crystal	space group	case	theory	remark	result	measured
HfO2	P42/nmc	+3% uniaxial strain along [001], other dimensions held	PBEsol	-	minimum optical phonon frequency ω_min at the Γ point (imaginary modes negative) 54.38 1/cm; mean clamped-ion dielectric constant 5.072	unstrained HfO2 (phase not stated): electronic permittivity 4 (refractive index squared)
Si₂W	Fm3̄m	-	PW91	-	DOS near EF (about ±0.2 eV) 0.806 states/eV per atom	-
ordered Hf₀.₅Zr₀.₅N	P4/mmm	+2% biaxial strain in the (001) plane	PBEsol	-	DOS near EF (about ±0.2 eV) 0.311 states/eV per atom; average vF 10.21 10⁵ m/s; strain energy 19.00 meV per atom; avg. in-plane stress (+ = tension) 12.18 GPa	-
GaIn₂O₆Sc	R3	+2% biaxial strain in the (0001) plane	r2SCAN	-	directional harmonic mean hole mass ⟨1/mh*⟩⁻¹ 1.800 m_e	-
wurtzite AsIn	P6₃mc	+2.4% biaxial strain in the (11-20) plane	PBEsol	-	minimum optical phonon frequency ω_min at the Γ point (imaginary modes negative) 41.40 1/cm	-
CuKN₂Ti	P4̄m2	+1% biaxial strain in the (001) plane	PBE0	-	calculated band gap 2.69 eV	-
Al₃AsP₂	P3m1	-	PBEsol	-	elastic modulus C13 43.76 GPa; elastic modulus C33 157.5 GPa; elastic modulus C44 38.34 GPa	-
HfMn2	P63/mmc	+1% biaxial strain in the (11-20) plane	LDA	-	strain perpendicular to the (112̄0) plane -1.310 %	-
Co₆MoNb	P6̄m2	-	PET-OMat-S (machine-learned potential)	-	elastic modulus C44 101.9 GPa; Poisson's ratio (Voigt–Reuss–Hill average) 0.282; isotropic aggregate VP 6.254 km s⁻¹; speed of sound (shear waves, polycrystal) 3.444 km s⁻¹; ΘD (elastic) 502.6 K	-
Al₂As₃Ga₄P₃	P1	-1% uniaxial strain along [010]	r2SCAN	doubtful: the result may have an error that comes from the set-up or the analysis	directional harmonic mean hole mass ⟨1/mh*⟩⁻¹ 0.236 m_e	-
Pb2HfTiO6	P4mm	-1.5% biaxial strain in the (001) plane	LDA	-	volume 12.8 A^3/atom	-
Cu₂Fe₂Pb₄Tb₃	C2/m	-	PBE	-	a-axis length 16.45 Å; lattice constant b 4.490 Å; lattice parameter c 7.203 Å; lattice angle β of the conventional cell 113.5 deg	-
ordered Ca₀.₅Sr₀.₅RuO₃	Amm2	-	MACE-MPA-0 (machine-learned potential)	-	bulk elastic modulus 151 GPa	-
CdO₂Pb	P4/nmm	-	LDA	-	calculated direct gap Eg,dir 1.579 eV	-
O₂SnZn	P4mm	on the lattice of CdSnO2	HSE06@PBE	-	calculated direct gap Eg,dir 2.547 eV	-
ordered PbS₀.₇₅Se₀.₂₅	R3̄m	-	PBEsol	-	density ρ 7.915 g/cm³; average nearest-neighbor distance 2.965 Å; a-axis length 4.208 Å; lattice parameter c 41.21 Å; Pb-site bond length averaged over the 6 nearest neighbours 2.975 Å	-
ordered Sc₀.₇₅Ga₀.₂₅N	P4/mmm	-	PBEsol	-	Hill shear modulus 150.4 GPa; Young's modulus E in the Hill approximation 364.6 GPa; elastic modulus C11 424.6 GPa; elastic modulus C12 76.70 GPa; elastic modulus C13 128.5 GPa; elastic modulus C33 384.1 GPa	-
ordered W₀.₇₅Mo₀.₂₅S₂	-	isolated sheet, +2% uniaxial strain in its plane, at right angles to a shortest lattice vector, other dimensions held	PBE	-	calculated band gap 1.70 eV	-
ordered Ba₀.₅Sr₀.₅TiO₃	Pmm2	+0.75% uniaxial strain along [100]	rigid-ion Morse (force field)	doubtful	volume 12.5 A^3/atom	-
GeSi3O8	Cmmm	-	RPBE	without LO-TO splitting	highest phonon wavenumber at q = 0 (without LO–TO splitting) 869 1/cm	-
Bi2RuFeO6	C2/m	at 1.5 GPa	LDA	-	net spin moment 0.44 μ_B/atom	-
AsNb₃P₂	Cm	Cm order with 50% unlike pairs	SevenNet-0 (machine-learned potential)	-	energy relative to the Cm ordering with 42% unlike pairs 3.103 meV per atom	-
1T-SnSe2	P-3m1	-	PBE+D3(BJ)	doubtful	low-frequency dielectric constant 22.1	static permittivity 23.2 (in the basal plane, infrared reflectivity)
Co3Ti2Si4	P-3m1	-	PBEsol	-	formation energy -0.48 eV/atom	-